| compound | space group | case | theory | remark | result |
|---|---|---|---|---|---|
| Ca5S4Se | C2/m | - | r2SCAN | - | theoretical smallest valence-to-conduction band gap at the same k-point 3.136 eV |
| FePt6Pd | P4/mmm | neutral Pd vacancy, 32-atom cell, from the pure elements | BEEF-vdW | doubtful: it includes the strain energy of another functional's geometry | ΔEf 0.77 eV |
| VMo2TaS8 | Pmm2 | Bi_Mo (site 2 of 2), 1 in 4 | rVV10 | - | energy of substitution 4.78 eV |
| In2TeSe | Cm | sheet, 4 layers | rVV10 | - | conduction-band effective mass 0.25 m0 |
| Ga3Al4P7 | R3 | neutral P-on-Al antisite (site 2 of 2), 28-atom cell | SCAN+rVV10 | - | theoretical width of the largest electronic gap close to EF 1.250 eV; theoretical E_LUMO − E_HOMO 0.325 eV |
| β-MoGe2 | - | Au_Ge, 1 in 18 | optB88-vdW | - | electronic density of states near the Fermi level (within about 0.4 eV) 0.392 states/eV per atom |
| BaSc2As2 | I4/mmm | (101) surface, 12.5 Å film | r2SCAN | - | surface energy per unit area 0.89 J m-2 |
| GaAlS3 | - | two-dimensional crystal | HSE06 | - | a-axis length 3.603 angstrom; unit cell dimension b 5.887 angstrom; thickness t measured between outermost atomic centres 6.746 angstrom |
| TlSO2F | P21/m | - | HSE06 | - | volume per atom 20.4 Å³ per atom |
| MnAu12Ag3 | P4/mmm | - | LDA | doubtful | electronic density of states near the Fermi level (within about 0.4 eV) 0.358 states/eV per atom |
| Na2TiGeO5 | P4/nmm | neutral H interstitial, 36-atom cell, from the pure elements | PET-OMat-S (machine-learned potential) | - | ΔEf 0.72 eV |
| Ca3C3Cl2 | Cmcm | Sr_Ca (8-fold site), 1 in 12 | GW (G0W0@r2SCAN) | - | theoretical width of the largest electronic gap close to EF 2.663 eV; theoretical E_LUMO − E_HOMO 2.663 eV |
| CsTl2NbTeSe3 | Cm | - | PET-OMat-S (machine-learned potential) | - | transverse wave speed cT in a polycrystalline solid 0.970 km s⁻¹; Debye temperature derived from elastic moduli 95.15 K |
| BaPd5 | P6/mmm | Cd substituting for Pd (6-fold site), 1 in 30 | r2SCAN | - | a-axis length 5.564 angstrom; lattice parameter c 4.361 angstrom; average distance from the impurity site to the 6 nearest atoms 2.738 angstrom; volume change per atom 0.869 % |
| W5RuPt4 | P4/mmm | - | PET-OMAD-S (machine-learned potential) | - | c44 179.7 GPa; isotropic Poisson ratio (VRH) 0.293; longitudinal sound velocity vl (polycrystalline) 5.004 km s⁻¹; transverse wave speed cT in a polycrystalline solid 2.708 km s⁻¹; Debye temperature derived from elastic moduli 365.2 K |
| TiNb2TaCo4Si4 | Pmm2 | - | PBEsol | - | average distance from Nb to its 12 nearest neighbors 2.643 angstrom |
| trirutile ZnTa2O6 | - | S_O (site 1 of 2), 8.33% S | HSE06 | - | a-axis length 4.816 angstrom; lattice parameter c 9.520 angstrom; average distance from the impurity site to the 3 nearest atoms 2.433 angstrom; volume change per atom 6.721 % |
| Ba3MoO6 | C2/m | - | HSE06 | - | E_f -2.57 eV per atom |
| TaMo3Ge7Si | Pm | Hf substituting for Mo (next to 9 Ge), 1 in 6 | PET-OMat-S (machine-learned potential) | - | energy of substitution -0.48 eV |
| Sr2In2O5 | - | slab cut parallel to the (100) plane, about 14 Å thick (on the ordered crystal's own axes), with Pb for the outermost Sr | PBEsol | - | theoretical band gap 1.76 eV |
| MnFeAs (110) | F-43m | 3.8 Å film | r2SCAN | - | total magnetic moment per atom 2.56 μB/atom |
| Cr3PtAu4 | Cmmm | - | HSE06 | not the ground state | theoretical band gap 0.00 eV |
| Zr2CuS4 | I41/amd | - | r2SCAN | - | electronic density of states near the Fermi level (within about 0.4 eV) 0.377 states/eV per atom |
| IrSn2 | Fm-3m | Be_Sn, 6.25% Be | r2SCAN | - | electronic density of states near the Fermi level (within about 0.4 eV) 0.449 states/eV per atom |
| Sc3AsSe2 (010) | C2/m | 11.5 Å film | PET-MAD-S 1.6 (machine-learned potential) | - | surface energy per unit area 1.29 J m-2 |
| SrMgZnSb2O8 | P3 | - | PBEsol | doubtful: the cell and its end members may not have kept one structure | mixing energy relative to SrMg2Sb2O8 and SrZn2Sb2O8 in the P-3 structure 0.479 meV/atom |
| Pd15SeTe16 | P-3m1 | - | r2SCAN+SOC | - | electronic density of states near the Fermi level (within about 0.4 eV) 0.524 states/eV per atom |
| KIn2ClBr2 (110) | I4/mmm | 6.4 Å film | HSE06 | - | theoretical smallest valence-to-conduction band gap at the same k-point 3.379 eV |
| ScNiAl2 (001) | Cmcm | 13.3 Å film | PBEsol | - | electronic density of states near the Fermi level (within about 0.2 eV) 0.572 states/eV per atom |
| Nb2Pt3S8Se2 | P-3m1 | neutral V_Se, 45-atom cell | optB88-vdW | doubtful: the cells may differ in a second way, such as a distortion that only some of them made, so their differences needn't come from the stated change | electronic density of states near the Fermi level (within about 0.4 eV) 0.351 states/eV per atom |
| Nb4VC2N3 | P3m1 | Co substituting for V, 1 in 4 | LDA | - | electronic density of states near the Fermi level (within about 0.4 eV) 0.425 states/eV per atom; spin polarization P close to the Fermi level -0.02 %; largest on-site spin moment 0.164 Bohr magnetons |
| TaV2SnS8 | P2/m | - | LDA | - | electronic density of states near the Fermi level (within about 0.4 eV) 0.576 states/eV per atom; spin polarization P close to the Fermi level 20.90 %; largest on-site spin moment 0.828 Bohr magnetons |